First-principles data

- chalcopyrite copper indium diselenide [No. 122], Ni incorporated on the Cu sublattice, doped with 10% nickel: DFT-r2SCAN (remark: doubtful: the moment doesn't fit the electron count, so bands are partly filled on this k-mesh) net μ_spin per cell 1.25 μ_B, highest spin magnetic moment among all atomic sites 0.937 μ_B
- WVAsP [No. 31], (010) face, 17.1 Å thick layer: DFT-r2SCAN work function 4.8 eV